DFT results

With rev-vdW-DF2, we obtain for RuF5 on Ru(0001) with 23.6 preadsorbed B atoms per nm² (surface cell area 1.02 nm²) (remark: the surface itself rearranges; the layer rearranges into a higher form than its reference, and a lower one may exist; an adsorbed state may be short-lived; it may split as it lands; the layer has a lower arrangement that the search missed; the search may have missed a lower arrangement of the layer) a nearest-neighbour Ru_ads–B_surf distance of 2.00 Å, a nearest-neighbour F_ads–B_surf distance of 1.40 Å and a length of the longest Ru-F bond within the adsorbed species of 2.15 Å.